Computed values

1. Sr2Cu2ZrSe5 (space group C2/m), (20-1) surface, ending in half a plane of ZrSe2 over Cu, from the bulk band edges: HSE06 ionization energy 5.8 eV
2. LiCa2C3H (space group P4/mbm), (100) surface plane, terminated by Ca over C, from the bulk band edges: r2SCAN ionization energy 1.9 eV
3. ZrY6O12 (space group R-3), (21-31) surface plane, terminated by 3 O over O, from the bulk band edges: r2SCAN ionization energy 6.0 eV
4. Ge3SeS2 (space group P21/m), (001) surface plane, terminated by Se over Ge, from the bulk band edges: HSE06 ionization energy 5.1 eV
5. Ta2Sr4O9 (space group P63/m), (10-10) surface plane, terminated by 2 Sr (out of Sr2Ta2) over 2 O, O, O, 2 Ta (out of Sr2Ta2) and 2 O, from the bulk band edges: HSE06 ionization energy 5.0 eV
6. SnGa4Sb2Se (space group I-42m), (110) surface plane, terminated by a half-occupied layer of Ga2Sb2 over Ga2SnSe, from the bulk band edges: HSE06 ionization energy 5.0 eV
7. C26H36Cd2N2S6 (space group P-1), (001) surface plane, terminated by H over CH4 (out of CdCH6), C (out of CS) and CNH2, from the bulk band edges: r2SCAN+rVV10 ionization energy 3.9 eV
8. Mn3La11C18 (space group R-3), (0001) surface plane, terminated by La over La9Mn3C18, from the bulk band edges: r2SCAN ionization energy 2.8 eV
9. BaLa2Te4 (space group Cmcm), (001) surface, ending in BaTe over Te, from the bulk band edges: r2SCAN+rVV10 ionization energy 5.1 eV
10. orthorhombic barium disilicide, (001) surface plane, terminated by Ba over 2 Si, from the bulk band edges: r2SCAN ionization energy 3.1 eV
11. BeAg2SiSe4 (space group I-4), (001) surface plane, terminated by a half-occupied layer of AgBe over 2 Se, from the bulk band edges: r2SCAN ionization energy 6.2 eV
12. Ag3SbSe2S2 (space group C2), (001) surface plane, terminated by a half-occupied layer of Ag over Se, from the bulk band edges: r2SCAN+rVV10 ionization energy 5.5 eV
13. Nb4SnBa6O18 (space group R-3m), (10-17) surface plane, terminated by BaO over O, BaO, BaO and Ba, from the bulk band edges: HSE06 ionization energy 5.3 eV
14. SrCaO2 (space group I41/amd), (001) surface, ending in O over SrCa, from the bulk band edges: r2SCAN ionization energy 4.0 eV
15. TaBO4 (space group I41/amd), (101) surface, ending in BO over O, from the bulk band edges: r2SCAN ionization energy 7.4 eV
16. V2Zn2BaO8 (space group P-3), (10-10) surface plane, terminated by a half-occupied layer of Ba over O, from the bulk band edges: HSE06 ionization energy 7.5 eV
17. TiSn4O10 (space group P-1), (012) surface, ending in 5 O over 5 Sn, from the bulk band edges: r2SCAN ionization energy 8.4 eV
18. Zr2PdAgF11 (space group C2/m), (11-1) surface plane, terminated by PdF2 over F, from the bulk band edges: HSE06 ionization energy 8.0 eV
19. HgZn3Se4 (space group Pmn21), (110) surface, ending in Se over Zn and Se, from the bulk band edges: HSE06 ionization energy 6.1 eV
20. Ca2Bi (space group I4/mmm), (110) surface, ending in half a plane of Ca over CaBi, from the bulk band edges: HSE06 ionization energy 2.5 eV
21. delafossite LuAgO2 (space group R-3m), (01-12) surface, ending in O over LuAg, from the bulk band edges: HSE06 ionization energy 6.1 eV
22. hexagonal mercury oxide, (11-20) surface plane, terminated by O over 2 Hg, from the bulk band edges: r2SCAN+rVV10 ionization energy 6.9 eV
23. Ba4P2O (space group Cmce), (001) surface plane, terminated by a half-occupied layer of Ba over Ba, from the bulk band edges: r2SCAN+rVV10 ionization energy 2.0 eV
24. orthorhombic calcium manganate, (001) surface plane, terminated by 2 O over O, from the bulk band edges: HSE06 ionization energy 7.3 eV